BaCaTi2O6 [Fm-3m], ε_biax = +2.4% in the (001) plane
functional: PET-OMat-S+D3(BJ) (machine-learned potential)
strain energy: 14.31 meV atom⁻¹
direction-averaged in-plane stress σip (positive for tension): 7.457 GPa

K2S2O4ClF [Pm], -3% strain applied along the [100] axis
functional: SevenNet-l3i5 (machine-learned potential)
strain energy: 1.000 meV atom⁻¹
axial stress under uniaxial loading (tensile positive): -0.492 GPa